Calculated properties

Crystal, Space group, Theory, Result
AgAlGeSe4, I-4, r²SCAN, "maximum thickness-extensional electromechanical coupling k_t² 0.5 %; maximum longitudinal piezoelectric strain coefficient 3.4 pC/N; e33,max 0.15 C/m2; g33,max 43.0 mV m/N; hydrostatic charge constant (dh) 0.0 pC/N; maximum shear piezoelectric coefficient 6.8 pC/N"
Na2MgSiS4, I-4, r²SCAN, "maximum thickness-extensional electromechanical coupling k_t² 7.3 %; e33,max 0.56 C/m2; max. clamped-film piezoelectric constant e31,f 1.41 C/m2; highest thin-film figure of merit for energy harvesting (e31,f²/ε) 19.7 GPa; hydrostatic charge constant (dh) 0.0 pC/N; max. thickness-shear k² 38.1 %"
BiAlO3, R3m, r²SCAN, "maximum thickness-extensional electromechanical coupling k_t² 36.1 %; maximum longitudinal piezoelectric strain coefficient 89.8 pC/N; e33,max 5.19 C/m2; g33,max 112.1 mV m/N; hydrostatic charge constant (dh) 18.5 pC/N; maximum shear piezoelectric coefficient 185.4 pC/N"
LaZnGaO4, I-4, r²SCAN, "maximum thickness-extensional electromechanical coupling k_t² 6.2 %; maximum longitudinal piezoelectric strain coefficient 17.1 pC/N; e33,max 1.19 C/m2; g33,max 95.9 mV m/N; hydrostatic charge constant (dh) 0.0 pC/N; maximum shear piezoelectric coefficient 34.1 pC/N"
Li2HF, P3m1, r²SCAN, "maximum thickness-extensional electromechanical coupling k_t² 26.5 %; maximum longitudinal piezoelectric strain coefficient 39.3 pC/N; e33,max 0.95 C/m2; max. clamped-film piezoelectric constant e31,f 1.03 C/m2; g33,max 379.7 mV m/N; highest thin-film figure of merit for energy harvesting (e31,f²/ε) 15.1 GPa"
TiPN3, Amm2, r²SCAN, "maximum thickness-extensional electromechanical coupling k_t² 3.5 %; maximum longitudinal piezoelectric strain coefficient 13.1 pC/N; e33,max 1.92 C/m2; max. clamped-film piezoelectric constant e31,f 2.48 C/m2; g33,max 54.6 mV m/N; highest thin-film figure of merit for energy harvesting (e31,f²/ε) 19.9 GPa"
benitoite-type BaTiSi3O9, -, r²SCAN, "maximum thickness-extensional electromechanical coupling k_t² 0.0 %; maximum longitudinal piezoelectric strain coefficient 0.1 pC/N; e33,max 0.01 C/m2; max. clamped-film piezoelectric constant e31,f 0.01 C/m2; g33,max 0.9 mV m/N; highest thin-film figure of merit for energy harvesting (e31,f²/ε) 0.0 GPa"
SrAcAlO4, I4mm, r²SCAN, "maximum thickness-extensional electromechanical coupling k_t² 16.9 %; maximum longitudinal piezoelectric strain coefficient 24.7 pC/N; e33,max 2.39 C/m2; max. clamped-film piezoelectric constant e31,f 1.89 C/m2; g33,max 114.7 mV m/N; highest thin-film figure of merit for energy harvesting (e31,f²/ε) 19.1 GPa"